First-principles data

scalar-relativistic r2SCAN predicts that a pair of neutral Ga and Tc atoms in vacuum (lowest-energy spin-unrestricted solution found) has a net number of unpaired spins (1.3 Å apart) of 2, a net number of unpaired spins (1.4 Å apart) of 2, a net number of unpaired spins (1.5 Å apart) of 4, a net number of unpaired spins (1.6 Å apart) of 4, a net number of unpaired spins (1.8 Å apart) of 4 and a net number of unpaired spins (2 Å apart) of 4.